DFT results

Ga$_2$Al$_3$As$_3$Sb$_2$ (space group Imm2, no. 44), (100) surface plane, 8.3 Å thick layer; LDA; E$_{vac}$ − E$_{CBM}$ 4.17 eV
MoNb2CN2 (space group P3m1, #156), neutral vacant carbon site (Va_{C}), relative to the pure elements, supercell of 24 atoms; GGA-PBEsol; formation energy 2.84 eV
YB2C2 (space group I4/mcm); HSE; average DOS within approximately ±0.2 eV of the Fermi level 0.139 states/eV per atom
SrY$_3$Zn$_4$ (space group P4/mmm, no. 123), strontium-site lanthanum (La$_{Sr}$), 1-in-4 replacement; r²SCAN; substitution energy -0.41 eV
ScPt$_2$Si$_2$ (space group P4/nmm, no. 129); GGA-PBEsol (remark: without LO-TO splitting); highest optical phonon frequency at Γ 460 cm^-1
MgPt$_9$Al$_2$ (space group P4/mmm, no. 123), neutral vacant aluminum site (Va$_{Al}$), simulation box of 48 atoms; HSE; average DOS within approximately ±0.4 eV of the Fermi level 0.550 states/eV per atom
Sc6Sn2N (space group Fm-3m); GGA-PBEsol (remark: without LO-TO splitting); highest optical phonon frequency at Γ 473 cm^-1
BiInSb$_2$Se$_6$ (space group Cm, no. 8), two-dimensional crystal, number of layers: 2; HSEsol; calculated band gap E$_g$ 0.96 eV
SrCa$_2$Zn$_2$Si$_2$ (space group R-3m, no. 166), (11-20) surface plane, 10.4 Å thick layer; GGA-PBEsol; work function φ 3.39 eV
Sc$_2$CrF$_8$ (space group C2/m, no. 12); r²SCAN; largest on-site spin moment 3.270 μB
Fe$_7$Ni$_3$ (space group C2/m, no. 12); PBEsol+DMFT; long-time d-shell moment in the paramagnet (maximum over sites) 1.613 μB; maximum equal-time d-shell moment 2.288 μB; quasiparticle mass enhancement 3.386
Cs$_2$NaNbOF$_5$ (space group I4mm, no. 107), niobium-site tantalum (Ta$_{Nb}$), 1-in-4 replacement; HSE; average DOS within approximately ±0.4 eV of the Fermi level 0.271 states/eV per atom
Y$_4$RuCu$_3$ (space group P4/mmm, no. 123), (110) surface plane, 12.0 Å thick layer; r²SCAN; average DOS within approximately ±0.2 eV of the Fermi level 0.823 states/eV per atom
YAlCO (space group P6$_3$mc, no. 186), carbon-site arsenic (As$_{C}$), 1-in-8 replacement; r²SCAN; a-axis lattice constant 3.501 Å; c lattice constant 10.43 Å; average distance from the dopant site to its 3 nearest neighbors 2.407 Å; volume change per atom 3.419 %
Na$_3$Mn$_2$SbO$_6$ (space group C2/m, no. 12), manganese-site zinc (Zn$_{Mn}$), 1-in-6 replacement; r²SCAN; total spin magnetic moment of the cell 5 μB; largest on-site spin moment 4.385 μB
Sr$_2$BiF$_2$ (space group I4/mmm, no. 139), neutral interstitial bismuth (Bi$_{i}$), simulation box of 25 atoms; r2SCAN+D4+SOC; average DOS within approximately ±0.4 eV of the Fermi level 0.193 states/eV per atom